amorphous InGaZnO_x (In/Ga/Zn molar ratio 1/3/2), O atom (of those within 4 Å) whose 1s level changes most at an O vacancy (charge +2); r²SCAN with half a core hole (remark: such values missed their lab check; a learned potential made the glass; some sites include a lasting rearrangement of the glass); onset of the O K-edge absorption (where the cross-section reaches 0.25 Mb, with 1 eV broadening, calibrated to ZnO's measured peak, mean over the 5 sites where it's bonded to 1 In and 2 Ga): 531.88 eV; onset of the O K-edge absorption (where the cross-section reaches 0.25 Mb, with 1 eV broadening, calibrated to ZnO's measured peak, mean over the 6 sites where it's bonded to 1 In, 2 Ga and 1 Zn): 532.27 eV; onset of the O K-edge absorption (where the cross-section reaches 0.25 Mb, with 1 eV broadening, calibrated to ZnO's measured peak, mean over the 3 sites where it's bonded to 1 In, 1 Ga and 1 Zn): 531.56 eV; onset of the O K-edge absorption (where the cross-section reaches 0.25 Mb, with 1 eV broadening, calibrated to ZnO's measured peak, mean over the 3 sites where it's bonded to 1 In, 1 Ga and 2 Zn): 532.21 eV; centroid of the O K-edge absorption (over 528 to 548 eV, with 1 eV broadening, calibrated to ZnO's measured peak, mean over 33 sites): 538.86 eV; centroid of the O K-edge absorption (over 528 to 548 eV, with 1 eV broadening, calibrated to ZnO's measured peak, lowest of 33 sites): 538.44 eV
the reaction TiF4* → TiF3* + F* on Al-terminated γ-TiAl(110) precovered with 3.7 CH3CH(CH2)CH3 per nm², 1.37 nm² cell; r²SCAN+rVV10//rev-vdW-DF2 (remark: the same calculation in rev-vdW-DF2 missed its lab check on clean surfaces' barriers; the surface itself rearranges; may include a further rebuilding of the surface; any barrier to entering the layer is left out; the slab's lower magnetic state isn't used); energy of the transition state relative to the gas-phase reactant: -1.39 eV
gas-phase dissociation SiBr(NMe2)2 → Si(NMe2)2 + Br; CCSD(T)//ωB97X-D3(BJ) (remark: not checked against measurements); bond dissociation energy at 0 K: 2.15 eV
bilayer of GaSe-type Ga2SSe (S-Ga-Ga-Se from the bottom) on ZrS2 in AbC BaaB stacking, bottom-up stacking notation, uppercase anions, strained into a commensurate 1×1 cell; r²SCAN+rVV10 (remark: not checked against measurements); energy relative to AbC AccA stacking: 10.85 meV per unit cell; interlayer spacing between the facing atomic planes: 3.139 Å; electrostatic potential step (vacuum above minus below): 204.6 mV; interlayer shear mode of rigid layers: 14.3 cm-1; interlayer breathing mode of rigid layers: 31.9 cm-1; electron transfer from the lower layer to the upper: 0.20 ×10¹² cm⁻²
aluminum nitride (AlN), Li atom occupying an Al lattice site paired with a Sc atom occupying an Al lattice site, charge +1, spin 3/2, about Cs symmetry, nucleus: Sc with 4 N at 2.03 to 2.08 Å, part of the defect, 3.02 Å from the atom with the most spin; r²SCAN on HSE06 geometries (remark: not checked against measurements); quadrupole coupling eQVzz/h of ⁴⁵Sc: -10.1 MHz
third intermediate in the aqueous cleavage of the Ge-N bond of GeF3-NH2 (a cluster model of the oxidised surface of a nitride of Ge) by HCl, 3 further explicit waters, etchant at 1 mol/L, its parts already together, associative path; at this point: adduct; ωB97M-V/SMD//B3LYP-D4; Ge-N Wiberg bond order (bond to the leaving group): 0.50; intrinsic atomic orbital charge on the central Ge: 1.67 e; intrinsic atomic orbital charge on the leaving N: -0.74 e
amorphous InGaZnO_x (In/Ga/Zn molar ratio 2/3/1), Ga atom (bonded to 4 O; 3.66 Å from the defect) at an O vacancy with one H 2.1 Å away (charge -1; as H on metal; the missing O was bonded to 1 In and 2 Ga; the metals nearest to the vacant site are Ga at 1.6 Å, Ga at 1.6 Å, In at 2.3 Å, Ga at 3.5 Å and Ga at 3.8 Å); r²SCAN (remark: such values missed their lab check; a learned potential made the glass; metals trap two of the electrons, and in HSE06 such forms are almost never as stable as charge +1); quadrupole coupling C_Q of ⁷¹Ga: 16.3 MHz; field-gradient asymmetry η: 0.47
step CH3OH* → CH3* + OH* on the (111) surface of rhodium precovered with 1.9 (EtCp) per nm², slab area 1.57 × 10⁻¹⁴ cm² per cell; harmonic transition-state theory on r²SCAN+rVV10//rev-vdW-DF2 (remark: the same calculation in rev-vdW-DF2 missed its lab check on clean surfaces' barriers; the slab's lower magnetic state isn't used); log10 of the forward rate constant in s⁻¹ (200 °C): -9.6; log10 of the forward rate constant in s⁻¹ (300 °C): -5.8; log10 of the forward rate constant in s⁻¹ (400 °C): -3.1; log10 of the backward rate constant in s⁻¹ (300 °C, per site at unit coverages): -8.4; log10 of the reaction probability per collision from the gas (300 °C, if the layer doesn't block it): -15.6
amorphous Ga-Zn oxide (Ga:Zn = 1:2), Zn atom (bonded to 3 O and 1 H; to 4 O without the defect; 1.71 Å from the defect) at an O vacancy holding one H (charge +1; as H on metal; the missing O was bonded to 4 Zn; nearest metals Zn at 1.7 Å, Zn at 1.9 Å, Zn at 2.1 Å, Zn at 2.4 Å and Zn at 3.4 Å); HSE06 on r²SCAN geometries (remark: such values missed their lab check; a learned potential made the glass); quadrupole coupling C_Q of ⁶⁷Zn: 18.9 MHz
bare Au(111), ordered monolayer of the phosphonic acid C4H11O3P (R-PO(OH)2 → RPO3* + H2, R = butyl), 3.92 molecules per nm², 2 per cell; BEEF-vdW on rev-vdW-DF2 geometries (remark: not checked against measurements; without the herringbone reconstruction); reaction energy per molecule (from the uncoated surface and the gas, negative if favourable): 1.48 eV; work function of the uncoated surface: 5.39 eV
a free-standing (001) film of 6 cation layers cut from polar orthorhombic (Pca21) HfO2, polar axis c, 1×2 cell, with 2 × (OH⁻ added on the positive face and H⁺ added on the negative face), doped with 1 Al for Hf and 1 F for O per 52 Å² cell, dopants in the outermost cation layer at the polarization's positive face; PBEsol on r²SCAN+rVV10 geometries (remark: the same calculation in r2SCAN+rVV10 missed its lab check; includes a rearrangement of a face with the dopants in the middle); segregation energy from the film's middle (negative if favorable): -0.744 eV per Al
Ru(dmbd)(CO)3 adsorbed on Ru(10-15) precovered with 11.8 H per nm², 1.69 nm² cell, dmbd: 2,3-dimethylbutadiene; optB88-vdW//rev-vdW-DF2 (remark: the same calculation in rev-vdW-DF2 missed its lab check on clean surfaces; an adsorbed state may be short-lived; it may split as it lands); adsorption energy (negative if bound): -2.46 eV; change in adsorption energy from the clean surface (positive if weaker): 2.21 eV